Calculated properties

VRuNb2O8 (Immm, No. 71)
functional: MACE-MPA-0 (machine-learned potential)
volume: 11.5 Å³ per atom

HgCd3S2Se2 (P3m1, No. 156), +1% biaxial strain in the (0001) plane
functional: r²SCAN
energy relative to the unstrained cell: 1.268 meV/atom
mean in-plane stress, positive in tension: 0.864 GPa